R-type (parallel) bilayer GaSe sliding from the AbbA BccB state to the AbbA CaaC state (stacking listed bottom to top, anions in uppercase) was studied in r2SCAN+rVV10 (remark: not checked against measurements), where its 2D elastic constant C12 of one layer equals 20.4 N/m.